Simulation summary

formula	symmetry	case	method	remark	computed maximum bandgap in the neighbourhood of the Fermi energy [eV]
TiAl₂Cl₈	C2/c, No. 15	Nb atom occupying a Ti lattice site, 1 out of 4	optPBE-vdW	doubtful	0.656